{"compound": "Zn3MnO4", "space_group": "Pm-3m", "method": "GGA-PBEsol", "E_f [eV atom⁻¹]": -1.3}
{"compound": "RuNi3SiGe3", "space_group": "Pm", "method": "r²SCAN", "E_f [eV atom⁻¹]": -0.3}